Computed values

compound, method, remark, electronic reaction energy ΔEr [eV], reaction Gibbs energy at 200 °C with all gaseous species at partial pressures of 1 bar [eV], reaction Gibbs energy at 300 °C with all gaseous species at partial pressures of 1 bar [eV], reaction Gibbs energy at 400 °C with all gaseous species at partial pressures of 1 bar [eV]
reaction Ru(PF3)5(g) + 15/2 CH3OH(g) → Ru(s) + 15/2 CO(g) + 5 PH3(g) + 15 HF(g), optB88-vdW//rev-vdW-DF2, "this method missed its lab check, putting depositions too far uphill", 21.13, 5.50, 2.75, -0.02
the reaction MoBr4(g) + 2 H2O(g) → Mo(s) + O2(g) + 4 HBr(g), r²SCAN+rVV10//rev-vdW-DF2, "this method missed its lab check, putting depositions too far uphill", 6.19, 4.67, 4.44, 4.21